Calculated properties

We ran CCSD(T)//ωB97X-D3(BJ) on ion-pair production in the gas phase (e + CoCl<sub>2</sub>(OH) → CoCl(OH)⁺ + Cl⁻ + e) (remark: not checked against measurements) and found that its thermochemical threshold E<sub>th</sub>(0 K) is 8.52 eV.
When a Si-on-Hf antisite in HfSi (hafnium monosilicide) (space group No. 62) is calculated with r²SCAN + defect scattering theory (remark: not checked against measurements; only the initial slope, as a whole at.% may add far less; spin-orbit coupling would change it), the orientationally averaged specific residual resistivity (dilute limit) is 52.7 μΩ cm per at.%, the a-axis residual resistivity per atomic percent in the dilute limit is 55.2 μΩ cm per at.%, the dρ_0,b/dc (c → 0) is 49.9 μΩ cm per at.% and the specific residual resistivity along the c axis (dilute limit) is 53.1 μΩ cm per at.%.
We ran r²SCAN+rVV10 on HCOOH adsorbed on Si(110), with one H on each top Si atom (coverage 0.80 per nm², intact) (remark: at best metastable, as a reacted form is lower in r2SCAN+rVV10) and found that its deformation energy of the surface is 0.01 eV, its E(adsorbate in adsorbed geometry) − E(relaxed free adsorbate) is 0.00 eV, its interaction energy of the strained adsorbate and surface in the distortion/interaction analysis is -0.23 eV, its nonlocal dispersion contribution to the adsorption energy is -0.11 eV, its ZPE change on adsorption is 0.02 eV and its largest harmonic wavenumber of the adsorbed species is 3592 cm⁻¹.
When N on O's site next to a vacancy of O in β-Ga2O3 (space group C2/m) (charge +1, on the Ga site with 4 O at 1.84 to 1.87 Å, the O site with 4 Ga at 1.87 to 2.08 Å and the O site with 4 Ga at 1.87 to 2.08 Å) is calculated with r²SCAN (remark: such values missed their lab check), the initial-state chemical shift of the oxygen 1s binding energy for one atom 2.3 Å from the centre of the defect, referenced to the perfect lattice is 0.36 eV, the initial-state chemical shift of the oxygen 1s binding energy for one atom 2.5 Å from the centre of the defect, referenced to the perfect lattice is 0.06 eV, the initial-state chemical shift of the oxygen 1s binding energy for one atom 2.6 Å from the centre of the defect, referenced to the perfect lattice is 0.45 eV, the initial-state chemical shift of the oxygen 1s binding energy for one atom 2.7 Å from the centre of the defect, referenced to the perfect lattice is 0.40 eV, the initial-state O 1s ΔBE referenced to the defect-free host (1 atom, distance to defect center 2.9 Å, algebraic minimum over 2 nonequivalent sites at that distance) is -0.09 eV and the initial-state ΔE<sub>B</sub>(O 1s) w.r.t. perfect crystal (one atom at r = 2.9 Å from defect center, higher-valued of 2 site types at this r) is 0.52 eV.
We ran rev-vdW-DF2//r²SCAN+rVV10 on the reaction Si2H6 → SiH2(SiH3)* + H* on amorphous Al2O3 with 7.2 OH per nm² (1.11 nm² cell) (remark: r2SCAN+rVV10 missed its lab check on barriers; a lower path may exist; includes a surface proton's move; one patch of a glass that a learned potential made; the saddle may be that of another motion; the slab has a lower form) and found that its activation barrier from the adsorbed state is 1.43 eV.
When [MoOF<sub>4</sub>(H<sub>2</sub>O)]- (solvent: water) (spin doublet, distorted octahedral coordination) is calculated with B3LYP-D4/C-PCM with no outer waters, the length of the O–H bond to the most positive H atom is 0.971 angstrom, the zero-point energy is 91.5 kJ mol⁻¹ and the ligancy of Mo is 6.
When the sixth transition state in the aqueous cleavage of the Si-N bond of Si(NH2)2(OH)-NHSiH3 (a cluster model of silicon nitride) by HF2⁻ with NH4⁺ (3 further explicit waters, etchant at 1 mol/L, its parts already together, associative path; at this point: Si-N breaks) is calculated with ωB97M-V/SMD//B3LYP-D4, the WBI(Si–N_leaving) is 0.17, the central Si atomic charge (IAO) is 1.86 e and the partial charge on the leaving nitrogen from intrinsic atomic orbital analysis is -0.98 e.
We ran r²SCAN+rVV10 on w-GaN:Yb with Yb at 25% of cation sites (zero stress, single Ga<sub>36</sub>Yb<sub>12</sub>N<sub>48</sub> SQS, lowest-energy unconstrained switching path found, 48 f.u. reversed) (remark: not checked against measurements) and found that its energy barrier for polarization reversal is 84.7 meV per formula unit.
When Sc on Si's site in α-quartz SiO2 (space group P3221) (net spin 1 μB at charge 0 and 0 μB at charge -1) is calculated with r²SCAN, the ΔQ (0/-1) is 1.36 amu^½ Å and the largest shift in atomic position between the relaxed 0 and -1 charge states is 0.09 angstrom.
When an adlayer of NH2 on Si/Ti-terminated C54-TiSi2(131) (axes a < b < c) (1.11 nm² cell) is calculated with optB88-vdW//rev-vdW-DF2 (remark: not checked against measurements; lies above a mixture of thinner and denser layers in rev-vdW-DF2), the E<sub>f</sub> per adsorbate at 12.7 nm⁻² (average, referenced to NH<sub>3</sub>(g) and H<sub>2</sub>(g)) is -0.41 eV.
When Al impurity at the coincidence interface of (111)-oriented Cu and (0001)-oriented Ru (one solute per 0.72 nm² of interface, lattice-matched at 13:12 surface cells with a 16.1° twist, mismatch strain of -2.7% and -2.7% taken up by Ru) is calculated with RPBE (remark: not checked against measurements; an idealized interface, with no sites tried inside the Ru), the ΔE<sub>seg</sub> for the most stable segregation site, bulk Cu substitutional reference (negative = attractive) is -0.37 eV.
We ran harmonic transition-state theory on r²SCAN+rVV10//rev-vdW-DF2 on the reaction ZrCl4* + SiH3* → ZrCl3* + SiH3Cl* on Si-terminated ZrSi2(021) (axes c < a < b) (remark: the same calculation in rev-vdW-DF2 missed its lab check on barriers; the saddle has no imaginary mode on a rigid slab) and found that its log10 of the forward reaction rate per site in s⁻¹ at unit coverages and 200 °C is 1.8, its log10 of the forward reaction rate per site in s⁻¹ at unit coverages and 300 °C is 3.5, its log10 of the forward reaction rate per site in s⁻¹ at unit coverages and 400 °C is 4.7 and its common logarithm of the rate constant of the back reaction in s⁻¹ per site, at 300 °C and unit coverages is 10.4.
We ran r²SCAN on Ta at the coincidence interface of Cu(111) with Ta-terminated WC-type TaN(0001) (lowest-energy site, one solute atom per 0.66 nm², 4:3 surface unit cell match, twist angle 30°, TaN strain -0.6% and -0.6%) (remark: an idealized interface, with no sites tried inside the TaN) and found that its distance from the Ta solute to the nearest Cu atom is 2.48 angstrom, its shortest Ta–Ta interatomic distance involving the solute is 2.62 angstrom, its Bader charge on the Ta solute atom is 0.87 e, its Hirshfeld magnetic moment on the Ta solute atom is 0.00 μ_B and its Voronoi atomic volume of segregated Ta is 13.6 Å^3.
We ran HSE06 on r²SCAN geometries on an O atom (neighbours Ga at 2.04 Å (which has 5 O), In at 2.06 Å (6 O), In at 2.15 Å (6 O), In at 2.27 Å (5 O); 2.95 Å from the defect) at an O vacancy (charge +1; the missing O was bonded to 2 In and 2 Ga; nearest metals In at 2.1 Å, Ga at 2.3 Å, In at 2.3 Å, Ga at 2.4 Å and In at 3.0 Å) in amorphous phase of In-Ga-Zn-O with 3:2:1 cation stoichiometry (remark: a learned potential made the glass; it may ionize in a larger cell; this form is never the stable one in HSE06) and found that its s-orbital spin population in the atom's PAW sphere is 0.007 electrons and its p contribution to the atom's net spin in its projector augmented-wave (PAW) sphere is 0.028 electrons.
We ran HSE06-D3(BJ)//r²SCAN+rVV10 on the etch step (*N)2(*NH)SiF + HF(g) + H2O(g) → (*N)2SiF2···*NH2 + H2O(g) (HF adding across the Si-N back bond (to *NH), with H2O as the proton's relay) on F/NH-terminated β-Si<sub>3</sub>N<sub>4</sub>(0001) (6.0 F/nm², 6.0 NH/nm²) (in-plane cell area of 1.50 nm²) (remark: one edge is a state of the slab's back) and found that its computed initial thin-slab band gap including surface states is 5.01 eV, its energy of the highest occupied state of the initial slab, referenced to vacuum is -6.91 eV, its vacuum-aligned LUMO level of the starting slab is -1.90 eV, its computed E<sub>g</sub> of the thin slab at the TS, surface states included is 5.01 eV, its computed gap between the highest occupied and lowest unoccupied levels of the thin slab, surface states included, after the step and loss of any gaseous product is 5.01 eV and its highest occupied energy level of the slab relative to vacuum after the reaction step and removal of any gaseous product is -7.13 eV.
We ran HSE06 on r²SCAN geometries on an In atom (neighbours O at 2.05, 2.09, 2.09 and 2.15 Å; H at 1.85 Å; nearest metal Ga at 2.91 Å; 1.85 Å from the defect) at interstitial H (charge 0; as H on metal; nearest metals In at 1.8 Å, Ga at 3.0 Å, Ga at 3.6 Å, Zn at 3.6 Å and Zn at 4.3 Å) in amorphous InGaZnO4 of low density (4.75 g/cm³) (remark: a learned potential made the glass; the structure isn't a minimum in HSE06; this form is never the stable one in HSE06) and found that its s-orbital spin population in the atom's PAW sphere is -0.034 electrons, its p contribution to the atom's net spin in its projector augmented-wave (PAW) sphere is -0.005 electrons and its d-orbital spin population in the atom's PAW sphere is 0.051 electrons.